crystal	symmetry	theory	g(EF) [per eV per atom]
Cr2IrC	P63/mmc	DFT-r2SCAN	0.66
Cu7Cd4As	Pnnm	DFT-r2SCAN	0.28
monoclinic ScCoAs	P2_1/m	DFT-r2SCAN	0.43
Sr3Si5	P-62m	DFT-r2SCAN	0.35
Ba2CoIr	R3m	r²SCAN+rVV10	0.48
tetragonal Ba2MgZn3Al4	P-4m2	DFT-r2SCAN	0.44
tetragonal La2RuPt3Al4	P-4m2	DFT-r2SCAN	0.58
tetragonal Pd2PtCu5	I4/mmm	DFT-r2SCAN	0.34